We ran LDA on a (001) slab of Ti2N (titanium nitride) in I4_1/amd, no. 141 (10.9 Å thin film) and found that its electron work function is 3.8 eV.

When a (11-20) slab of ordered TaAs0.5P0.5 in P-6m2, no. 187 (8.3 Å thin film) is calculated with r²SCAN, the electron work function is 4.4 eV.